Computed values

Within r²SCAN+rVV10 on rev-vdW-DF2 geometries, an ordered monolayer of the phosphonic acid C12H24F3O3P (R-PO(OH)2 → RPO3H* + H*, R = 12,12,12-trifluorododecyl, H* on a surface anion) on clean wz-ZnO(10-10) surface (3.98 molecules per nm², 2 per cell) (remark: this kind of calculation missed its lab check; such changes were mostly too negative; protons moved, so the layer isn't quite the equation's product) is found to have a coating-induced vacuum level shift without band bending of 0.84 eV.

An ordered monolayer of the amine C18H39N (R-NH2 → RNH2*, R = octadecyl) on (001) face of bare monoclinic ZrO2 (3.73 molecules per nm², 1 per cell) was studied in BEEF-vdW on rev-vdW-DF2 geometries (remark: this kind of calculation missed its lab check; such changes were mostly too negative; the surface may rebuild to a lower form), where its coating-induced vacuum level shift without band bending equals -2.29 eV.

Within r²SCAN+rVV10 on rev-vdW-DF2 geometries, an ordered monolayer of the thiol C4H10S (R-SH → RS* + ½ H2, R = butyl) on pristine Cu(110) (4.46 molecules per nm², 2 per cell) (remark: this kind of calculation missed its lab check; without the metal adatoms that real thiolates bind; such changes were mostly too negative; a thicker slab binds a little more weakly) is found to have a ΔΦ of -0.39 eV.

An ordered monolayer of the thiol C10H5F17S (R-SH → RS* + ½ H2, R = 1H,1H,2H,2H-perfluorodecyl) on pristine Al(111) (3.63 molecules per nm², 1 per cell) was studied in r²SCAN+rVV10 on rev-vdW-DF2 geometries (remark: this kind of calculation missed its lab check; such changes were mostly too negative; a thicker slab binds a little more weakly), where its ΔΦ equals 0.42 eV.

An ordered monolayer of the alcohol C10H5F17O (R-OH → RO* + H*, R = 1H,1H,2H,2H-perfluorodecyl, H* on a surface anion) on clean rutile TiO2(110) slab (2.61 molecules per nm², 1 per cell) was studied in BEEF-vdW on rev-vdW-DF2 geometries (remark: this kind of calculation missed its lab check; sensitive to the slab's thickness; such changes were mostly too negative), where its coating-induced vacuum level shift without band bending equals -0.41 eV.

An ordered monolayer of the thiol C6H6S (R-SH → RS* + H*, R = phenyl, H* on a surface anion) on bare tetragonal SrTiO3(001), TiO2-ended (4.95 molecules per nm², 3 per cell) was studied in optB88-vdW on rev-vdW-DF2 geometries (remark: this kind of calculation missed its lab check; such changes were mostly too negative; not every molecule is bonded to the surface; protons moved, so the layer isn't quite the equation's product), where its coating-induced vacuum level shift without band bending equals 0.39 eV.

Within BEEF-vdW on rev-vdW-DF2 geometries, an ordered monolayer of the carboxylic acid C7H5F9O2 (R-COOH → RCOO* + H*, R = 1H,1H,2H,2H-perfluorohexyl, H* on a surface anion) on bare α-Al2O3(0001) (2.56 molecules per nm², 1 per cell) (remark: this kind of calculation missed its lab check; such changes were mostly too negative; includes a rearrangement of the surface) is found to have a coating-induced vacuum level shift without band bending of -0.60 eV.

Within rev-vdW-DF2, an ordered monolayer of the sulfonic acid C8H18O3S (R-SO3H → RSO3* + ½ H2, R = octyl) on pristine Ir(111) (3.93 molecules per nm², 1 per cell) (remark: this kind of calculation missed its lab check; such changes were mostly too negative) is found to have a ΔΦ of -0.39 eV.

An ordered monolayer of the aminosilane C15H36N2Si (O-H* + R-SiMe2(NMe2) → O-SiMe2R* + HNMe2, R = 11-aminoundecyl) on 4H-SiC(0001), with one OH on each top Si atom (3.05 molecules per nm², 1 per cell) was studied in r²SCAN+rVV10 on rev-vdW-DF2 geometries (remark: this kind of calculation missed its lab check; on the hexagonally stacked one of this polytype's two terraces; such changes were mostly too negative; the uncoated slab has two close forms, which differ in work function), where its coating-induced vacuum level shift without band bending equals -0.57 eV.

An ordered monolayer of the phosphonic acid C6H6F9O3P (R-PO(OH)2 → RPO3H* + ½ H2, R = 1H,1H,2H,2H-perfluorohexyl) on bare Au(111) (2.29 molecules per nm², 1 per cell) was studied in rev-vdW-DF2 (remark: this kind of calculation missed its lab check; such changes were mostly too negative; without the herringbone reconstruction), where its ΔΦ equals 0.65 eV.

An ordered monolayer of the carboxylic acid C11H5F17O2 (R-COOH → RCOO* + ½ H2, R = 1H,1H,2H,2H-perfluorodecyl) on adsorbate-free RuAl(110) (3.19 molecules per nm², 2 per cell) was studied in r²SCAN+rVV10 on rev-vdW-DF2 geometries (remark: this kind of calculation missed its lab check; r2SCAN+rVV10's magnetism here may be an artefact; such changes were mostly too negative), where its ΔΦ equals 0.90 eV.

Within optB88-vdW on rev-vdW-DF2 geometries, an ordered monolayer of the phosphonic acid C7H9O3P (R-PO(OH)2 → RPO3H* + ½ H2, R = benzyl) on pristine Ni(111) (3.85 molecules per nm², 2 per cell) (remark: this kind of calculation missed its lab check; such changes were mostly too negative; noisy by about 0.05 eV) is found to have a ΔΦ of -1.75 eV.

Within r²SCAN+rVV10 on rev-vdW-DF2 geometries, an ordered monolayer of the alkyne C8H6 (R-C≡CH → RCC* + ½ H2, R = phenyl) on pristine Pt(111) (4.28 molecules per nm², 2 per cell) (remark: this kind of calculation missed its lab check; such changes were mostly too negative) is found to have a ΔΦ of -2.61 eV.

Within rev-vdW-DF2, an ordered monolayer of the alcohol C12H26O (R-OH → RO* + H*, R = dodecyl, H* on a surface anion) on clean rutile SnO2(110) slab (3.11 molecules per nm², 2 per cell) (remark: this kind of calculation missed its lab check; sensitive to the slab's thickness; such changes were mostly too negative) is found to have a coating-induced vacuum level shift without band bending of -1.19 eV.

An ordered monolayer of the alkene C13H24 (Si-H* + R-CH=CH2 → Si-CH2CH2R*, R = undec-10-enyl) on Si(111) with every atop Si site capped by one H atom (3.91 molecules per nm², 2 per cell) was studied in rev-vdW-DF2 (remark: this kind of calculation missed its lab check; such changes were mostly too negative), where its coating-induced vacuum level shift without band bending equals -0.50 eV.